DFT results

| compound | system | theory | remark | result |
|---|---|---|---|---|
| amorphous Ga-Zn-O with Ga:Zn = 1:1 | O atom (bonded to 1 Ga and 3 Zn; 3.18 Å from the defect) at an O vacancy holding one H (charge -1; as H on metal; the missing O was bonded to 2 Ga and 2 Zn; nearest metals Ga at 1.1 Å, Ga at 1.7 Å, Zn at 2.3 Å, Zn at 2.4 Å and Zn at 3.5 Å) | LAK on r2SCAN geometries | such values missed their lab check; a learned potential made the glass; metals trap two of the electrons | C_Q(¹⁷O) -2.01 MHz |
| amorphous In-Ga-Zn oxide (In:Ga:Zn = 5:1:6) | O atom (bonded to 2 In and 2 Zn at 1.95 to 2.16 Å), defect-free, quenched sample 5 | r2SCAN with semicore states | such values missed their lab check; a learned potential made the glass | C_Q(¹⁷O) 0.76 MHz |
| amorphous In-Ga-Zn oxide (In:Ga:Zn = 3:2:1) | O atom (of a hydroxyl; neighbours Ga at 1.93 Å (which has 4 O), In at 2.33 Å (6 O), In at 2.60 Å (6 O); H at 0.973 Å; 0.97 Å from the defect) at interstitial H (charge +1; as a hydroxyl; nearest metals Ga at 2.4 Å, Zn at 2.7 Å, In at 2.7 Å, Ga at 2.8 Å and In at 3.2 Å) | LAK on r2SCAN geometries | such values missed their lab check; a learned potential made the glass | C_Q(¹⁷O) -6.16 MHz; η (EFG) 0.70 |
| amorphous In-Zn-O with In:Zn = 1:5 | O atom (bonded to 4 Zn; 3.70 Å from the defect) at interstitial H (charge +1; as a hydroxyl; nearest metals Zn at 2.4 Å, Zn at 2.4 Å, Zn at 2.5 Å, In at 2.7 Å and Zn at 2.7 Å) | LAK on r2SCAN geometries | such values missed their lab check; a learned potential made the glass | C_Q(¹⁷O) 1.04 MHz |
| a-In–Ga–Zn–O with cation ratio In:Ga:Zn = 2:1:1 | O atom (bonded to 3 In and 1 Zn; 3.12 Å from the defect) at interstitial H (charge +1; as a hydroxyl; nearest metals Zn at 2.5 Å, In at 2.6 Å, Zn at 2.7 Å, Ga at 2.9 Å and Zn at 2.9 Å) | DFT (r2SCAN) | such values missed their lab check; a learned potential made the glass; includes a lasting rearrangement of the glass | C_Q(¹⁷O) 2.68 MHz; η (EFG) 0.45 |
| amorphous In-Ga-Zn oxide (In:Ga:Zn = 2:3:1) | O atom (bonded to 2 In, 1 Ga and 1 Zn; 3.71 Å from the defect) at interstitial H (charge +1; as a hydroxyl; nearest metals Ga at 2.5 Å, Ga at 2.6 Å, Ga at 2.6 Å, Zn at 2.7 Å and In at 2.8 Å) | LAK on r2SCAN geometries | such values missed their lab check; a learned potential made the glass | C_Q(¹⁷O) 4.01 MHz |
| a-In–Ga–Zn–O with cation ratio In:Ga:Zn = 1:2:1 | O atom (bonded to 1 In, 1 Ga and 1 Zn; 2.38 Å from the defect) at an O vacancy holding two H (charge +2; as one H on metal and a hydroxyl; the missing O was bonded to 2 In, 1 Ga and 1 Zn; nearest metals Zn at 2.0 Å, In at 2.2 Å, In at 2.3 Å, Ga at 2.5 Å and In at 3.4 Å) | HSE06 on r2SCAN geometries | such values missed their lab check; a learned potential made the glass; the sign means little, as η is near 1 | C_Q(¹⁷O) -4.15 MHz |
| amorphous Ga-Zn-O with Ga:Zn = 2:1 | O atom (bonded to 3 Ga at 1.81 to 1.95 Å), defect-free, melt-quenched sample 3 | r2SCAN with semicore states | such values missed their lab check; a learned potential made the glass | C_Q(¹⁷O) 3.99 MHz |
| amorphous In-Zn-O with In:Zn = 2:1 | O atom (bonded to 3 In and 1 Zn at 2.03 to 2.19 Å), defect-free, melt-quenched sample 6 | LAK on r2SCAN geometries | such values missed their lab check; a learned potential made the glass | C_Q(¹⁷O) 1.12 MHz |
| a-In–Ga–Zn–O with cation ratio In:Ga:Zn = 1:4:1 | O atom (bonded to 2 In, 1 Ga and 1 Zn; 2.52 Å from the defect) at an O vacancy holding one H (charge -1; as H on metal; the missing O was bonded to 1 In and 2 Ga; nearest metals In at 1.7 Å, Ga at 1.9 Å, Ga at 1.9 Å, Ga at 3.2 Å and Ga at 3.6 Å) | HSE06 on r2SCAN geometries | such values missed their lab check; a learned potential made the glass; metals trap two of the electrons, and in HSE06 such forms are almost never as stable as charge +1 | C_Q(¹⁷O) -2.93 MHz |
| amorphous Ga2O3 | O atom (bonded to 3 Ga; 3.32 Å from the defect) at an O vacancy with one H 3.0 Å away (charge -1; as H on metal; the missing O was bonded to 3 Ga; the metals nearest to the vacant site are Ga at 1.5 Å, Ga at 1.8 Å, Ga at 2.3 Å, Ga at 3.2 Å and Ga at 3.5 Å) | DFT (r2SCAN) | such values missed their lab check; a learned potential made the glass; metals trap two of the electrons | C_Q(¹⁷O) 5.35 MHz; η (EFG) 0.05 |
| amorphous In-Ga-O with In:Ga = 1:5 | O atom (bonded to 1 In and 2 Ga at 1.79 to 2.34 Å), defect-free, melt-quenched sample 8 | r2SCAN with semicore states | such values missed their lab check; a learned potential made the glass | C_Q(¹⁷O) 5.33 MHz |
| amorphous In-Ga-O with In:Ga = 1:1 | O atom (bonded to 2 In and 2 Ga at 1.93 to 2.39 Å), defect-free, melt-quenched sample 6 | r2SCAN with semicore states | such values missed their lab check; a learned potential made the glass | C_Q(¹⁷O) -2.93 MHz |
| amorphous In-Ga-Zn oxide (In:Ga:Zn = 10:1:1) | O atom (bonded to 3 In and 1 Zn at 1.91 to 2.50 Å), defect-free, quenched sample 7 | LAK on r2SCAN geometries | such values missed their lab check; a learned potential made the glass | C_Q(¹⁷O) 1.94 MHz |
| amorphous In-Zn-O with In:Zn = 1:1 | O atom (bonded to 1 In and 3 Zn; 3.21 Å from the defect) at an O vacancy holding one H (charge +1; as H on metal; the missing O was bonded to 2 In and 2 Zn; nearest metals Zn at 1.9 Å, In at 2.1 Å, In at 2.2 Å, Zn at 2.3 Å and Zn at 3.0 Å) | HSE06 on r2SCAN geometries | such values missed their lab check; a learned potential made the glass | C_Q(¹⁷O) 2.95 MHz |
| a-In–Ga–Zn–O with cation ratio In:Ga:Zn = 1:1:2 | O atom (bonded to 2 In and 2 Zn; 3.58 Å from the defect) at interstitial H (charge -1; as a hydroxyl; nearest metals Ga at 2.3 Å, Ga at 2.4 Å, In at 2.8 Å, In at 2.8 Å and Zn at 2.9 Å) | LAK on r2SCAN geometries | such values missed their lab check; a learned potential made the glass; it may ionize in a larger cell; metals trap two of the electrons, and in HSE06 such forms are almost never as stable as charge +1; includes a lasting rearrangement of the glass | C_Q(¹⁷O) 2.14 MHz |